Calculations on Ag7Cu3 (P4mm) with PET-OMAD-S (machine-learned potential) yield an E_form of 0.05 eV atom⁻¹.
With PET-MAD-S 1.6 (machine-learned potential), we obtain for TiCuAg3Al (Amm2) an E_form of 0.00 eV atom⁻¹.
Calculations on Mg2MnNi3 (P63/mmc) with HSE (remark: doubtful: it includes the strain energy of another functional's geometry) yield an E_form of -0.16 eV atom⁻¹.
With DFT-LDA, we obtain for Al4PAs2Sb (I-42m) (remark: doubtful: it includes the strain energy of another functional's geometry) an E_form of -0.40 eV atom⁻¹.